Computed values

We ran r2SCAN+rVV10 on Fe3Pt2Cu (space group Cmmm) and found that its highest plasma frequency of any direction is 6.04 eV and its excess of the majority spin's squared plasma frequency over the minority's is 18.4 eV². We ran r2SCAN+rVV10 on ThZr<sub>3</sub>Se<sub>6</sub> (space group #12) and found that its highest plasma frequency of any direction is 4.21 eV and its ratio of the middle to the lowest plasma frequency is 2.3.